DFT results

Formula; Symmetry; Case; Method; Result
MoSc2Si2; P4/mbm; (100) slab, thickness t = 13.3 Å; DFT-HSE06; WF 3.70 eV
GdNbO4; I41/a; (101) surface, 14.2 Å film; HISS; magnetic moment 1.17 μB/atom